| Crystal | Space group | System | Functional | Remark | Result |
|---|---|---|---|---|---|
| tetragonal Nb5Se4(110) | I4/m | film thickness 7.0 Å | r2SCAN | doubtful: the average over energy may be far from the value at the Fermi level itself, and can even change the other way | density of states N(E) averaged over approximately EF ± 0.2 eV 0.715 states/eV per atom |
| RhZnSn | F-43m | (110) surface, 8.6 Å film | HSE06 | - | density of states N(E) averaged over approximately EF ± 0.2 eV 0.409 states/eV per atom |
| cubic Cs2BiF6(111) | Fm-3m | film thickness 21.5 Å | r2SCAN | doubtful: the average over energy may be far from the value at the Fermi level itself, and can even change the other way | density of states N(E) averaged over approximately EF ± 0.2 eV 0.548 states/eV per atom |
| orthorhombic LuZn2 | Imma | - | r2SCAN | - | density of states N(E) averaged over approximately EF ± 0.2 eV 0.453 states/eV per atom |
| tetragonal Nb2MoGa2(101) | P4/mbm | film thickness 7.8 Å | HSE06 | - | density of states N(E) averaged over approximately EF ± 0.2 eV 0.403 states/eV per atom |
| cubic VRuIrGa(110) | F-43m | film thickness 4.2 Å | r2SCAN | - | density of states N(E) averaged over approximately EF ± 0.2 eV 0.588 states/eV per atom; spin polarization near the Fermi level 1.04 % |
| tetragonal Zn7Al(100) | I4/mmm | film thickness 9.7 Å | HISS | - | density of states N(E) averaged over approximately EF ± 0.2 eV 0.301 states/eV per atom |
| IrRhZnAl | F-43m | (110) surface, 10.5 Å film | HSE06 | - | density of states N(E) averaged over approximately EF ± 0.2 eV 0.235 states/eV per atom |
| monoclinic Ti3Pd7(100) | C2/m | film thickness 13.7 Å | r2SCAN+SOC | doubtful: the average over energy may be far from the value at the Fermi level itself, and can even change the other way | density of states N(E) averaged over approximately EF ± 0.2 eV 0.703 states/eV per atom |
| SrPd2In | R-3m | - | r2SCAN | - | density of states N(E) averaged over approximately EF ± 0.2 eV 0.470 states/eV per atom |
| trigonal Ti3IrCo2(10-10) | P-3m1 | film thickness 11.0 Å | vdW-DF-cx | - | density of states N(E) averaged over approximately EF ± 0.2 eV 0.883 states/eV per atom; spin polarization near the Fermi level 8.37 %; largest on-site spin moment 0.911 Bohr magnetons |
| tetragonal HfTi2C3 | I4/mmm | - | BEEF-vdW | - | density of states N(E) averaged over approximately EF ± 0.2 eV 0.141 states/eV per atom |
| orthorhombic IrRh(100) | Pmmn | film thickness 12.1 Å | MS0 | doubtful | density of states N(E) averaged over approximately EF ± 0.2 eV 1.265 states/eV per atom |
| tetragonal HfRuPtSi2 | I-4m2 | - | LDA | - | density of states N(E) averaged over approximately EF ± 0.2 eV 0.365 states/eV per atom |
| V6Mo | R-3 | - | SCAN+rVV10 | - | density of states N(E) averaged over approximately EF ± 0.2 eV 1.411 states/eV per atom |
| tetragonal Ba9In4(101) | I4/m | film thickness 5.4 Å | LDA | - | density of states N(E) averaged over approximately EF ± 0.2 eV 0.764 states/eV per atom |